Computed values

monoclinic Co2Rh2Pt in C2/m / DFT-r2SCAN / plasma frequency: 4.54 eV / rms Fermi velocity: 3.36 ×10⁵ m/s / resistivity times mean free path: 9.28 ×10⁻¹⁶ Ω m² / lowest plasma frequency: 4.27 eV / highest plasma frequency: 4.73 eV / resistivity times mean free path along best axis: 8.55 ×10⁻¹⁶ Ω m²
monoclinic SrNiGe in C2/m / DFT-r2SCAN / plasma frequency: 2.97 eV / rms Fermi velocity: 3.65 ×10⁵ m/s / resistivity times mean free path: 23.3 ×10⁻¹⁶ Ω m² / lowest plasma frequency: 2.17 eV / highest plasma frequency: 3.68 eV / resistivity times mean free path along best axis: 15.4 ×10⁻¹⁶ Ω m²
orthorhombic MgPdZn in Cmcm / DFT-r2SCAN / plasma frequency: 6.26 eV / rms Fermi velocity: 9.65 ×10⁵ m/s / resistivity times mean free path: 12.6 ×10⁻¹⁶ Ω m² / lowest plasma frequency: 5.47 eV / highest plasma frequency: 6.87 eV / resistivity times mean free path along best axis: 10.7 ×10⁻¹⁶ Ω m²
cubic Hf2MnRu in Fm-3m / DFT-r2SCAN / plasma frequency: 4.06 eV / rms Fermi velocity: 4.46 ×10⁵ m/s / resistivity times mean free path: 14.6 ×10⁻¹⁶ Ω m² / spin polarisation of current: 11 %
ScVRu2 in P4/mmm / DFT-r2SCAN / plasma frequency: 4.80 eV / rms Fermi velocity: 5.57 ×10⁵ m/s / resistivity times mean free path: 13.1 ×10⁻¹⁶ Ω m² / lowest plasma frequency: 4.59 eV / highest plasma frequency: 5.20 eV / resistivity times mean free path along best axis: 11.1 ×10⁻¹⁶ Ω m²
tetragonal La2YCo2B2N3 in I4/mmm / DFT-r2SCAN / plasma frequency: 2.63 eV / rms Fermi velocity: 3.83 ×10⁵ m/s / resistivity times mean free path: 28.8 ×10⁻¹⁶ Ω m² / lowest plasma frequency: 2.09 eV / highest plasma frequency: 2.86 eV / resistivity times mean free path along best axis: 23.5 ×10⁻¹⁶ Ω m²
CeSbN in P4/nmm / DFT-r2SCAN / plasma frequency: 2.88 eV / rms Fermi velocity: 3.86 ×10⁵ m/s / resistivity times mean free path: 26.2 ×10⁻¹⁶ Ω m² / lowest plasma frequency: 0.31 eV / highest plasma frequency: 3.52 eV / resistivity times mean free path along best axis: 17.6 ×10⁻¹⁶ Ω m²
Hf10AgSb5 in I422 / DFT-r2SCAN / plasma frequency: 2.44 eV / rms Fermi velocity: 3.17 ×10⁵ m/s / resistivity times mean free path: 28.9 ×10⁻¹⁶ Ω m² / lowest plasma frequency: 1.59 eV / highest plasma frequency: 3.57 eV / resistivity times mean free path along best axis: 14.7 ×10⁻¹⁶ Ω m²
Ba2Cu2AsP in P-6m2 / DFT-r2SCAN / plasma frequency: 1.23 eV / rms Fermi velocity: 3.69 ×10⁵ m/s / resistivity times mean free path: 127 ×10⁻¹⁶ Ω m² / lowest plasma frequency: 0.79 eV / highest plasma frequency: 1.40 eV / resistivity times mean free path along best axis: 103 ×10⁻¹⁶ Ω m²
cubic Mg6Sn2N in Fm-3m / DFT-r2SCAN / plasma frequency: 3.49 eV / rms Fermi velocity: 5.19 ×10⁵ m/s / resistivity times mean free path: 23.0 ×10⁻¹⁶ Ω m²
monoclinic Ca2AuSn2 in C2/m / DFT-r2SCAN / plasma frequency: 3.26 eV / rms Fermi velocity: 6.15 ×10⁵ m/s / resistivity times mean free path: 29.5 ×10⁻¹⁶ Ω m² / lowest plasma frequency: 2.51 eV / highest plasma frequency: 3.99 eV / resistivity times mean free path along best axis: 20.1 ×10⁻¹⁶ Ω m²
tetragonal Mg10AuBi4 in I4/m / r²SCAN+rVV10 / plasma frequency: 3.17 eV / rms Fermi velocity: 5.86 ×10⁵ m/s / resistivity times mean free path: 30.1 ×10⁻¹⁶ Ω m² / lowest plasma frequency: 3.13 eV / highest plasma frequency: 3.19 eV / resistivity times mean free path along best axis: 29.6 ×10⁻¹⁶ Ω m²
orthorhombic ZrNi2Pt in Cmcm / DFT-r2SCAN / plasma frequency: 2.46 eV / rms Fermi velocity: 3.16 ×10⁵ m/s / resistivity times mean free path: 35.0 ×10⁻¹⁶ Ω m² / lowest plasma frequency: 2.11 eV / highest plasma frequency: 2.86 eV / resistivity times mean free path along best axis: 20.5 ×10⁻¹⁶ Ω m²
orthorhombic Y2NiIrAl in Imm2 / DFT-r2SCAN / plasma frequency: 3.97 eV / rms Fermi velocity: 4.01 ×10⁵ m/s / resistivity times mean free path: 13.9 ×10⁻¹⁶ Ω m² / lowest plasma frequency: 2.45 eV / highest plasma frequency: 5.32 eV / resistivity times mean free path along best axis: 9.50 ×10⁻¹⁶ Ω m²
orthorhombic NbRuPdPt in Pmmm / DFT-r2SCAN / plasma frequency: 4.66 eV / rms Fermi velocity: 4.17 ×10⁵ m/s / resistivity times mean free path: 10.8 ×10⁻¹⁶ Ω m² / lowest plasma frequency: 4.08 eV / highest plasma frequency: 5.64 eV / resistivity times mean free path along best axis: 6.80 ×10⁻¹⁶ Ω m²
orthorhombic Y3Mg9Rh2 in Immm / DFT-r2SCAN / plasma frequency: 2.98 eV / rms Fermi velocity: 3.45 ×10⁵ m/s / resistivity times mean free path: 21.0 ×10⁻¹⁶ Ω m² / lowest plasma frequency: 2.81 eV / highest plasma frequency: 3.11 eV / resistivity times mean free path along best axis: 19.3 ×10⁻¹⁶ Ω m²